Computed values

Formula; Symmetry; Case; Theory; Result
Ba4O(O2)3; P4mm; element: Cu; hybrid DFT (HSE06); "mean copper binding energy at interstitial sites 0.40 eV; volume expansion upon Cu insertion 20.1 %; theoretical bandgap of the Cu-filled structure 2.30 eV"
Bi4AlMn4; No. 87; element: Cu; DFT (r2SCAN); "mean copper binding energy at interstitial sites -0.31 eV; volume expansion upon Cu insertion 17.8 %; inserted Cu per f.u. 4; energy above competing phases after full Cu insertion 206 meV per atom"